| Crystal | Functional | Height h of Nb above the top atoms of the bare surface [Å] | off-center displacement of Nb [Å] | Minimum Nb–Si interatomic distance [Å] | Distance between Nb and its nearest Nb neighbour [Å] | net charge on niobium (Bader partitioning) [e] | Greatest distance moved by a host atom [Å] |
|---|---|---|---|---|---|---|---|
| one Nb atom replacing one Si atom 4.1 Å under the Si-terminated (10-12) face of NbSi<sub>2</sub> | rev-vdW-DF2 | -3.99 | 0.22 | 2.67 | 2.70 | 0.58 | 0.25 |